DFT results

MoOCl₄ on the 0.5 ML threefold-O (2×1) precovered Mo(110) surface (0.89 intact molecules per nm²) was studied in r2SCAN+rVV10 (remark: partly dissociated, with a bond stretched by over 18%; at best metastable, as a reacted form is lower in r2SCAN+rVV10), where its shortest bond from adsorbate Cl to surface Mo equals 2.50 Å, its shortest bond from adsorbate Mo to surface O equals 2.31 Å, its shortest bond from adsorbate O to surface Mo equals 2.05 Å, its largest change in Mo-Cl bond length on adsorption equals 0.470 Å and its largest change in Mo-O bond length on adsorption equals 0.410 Å.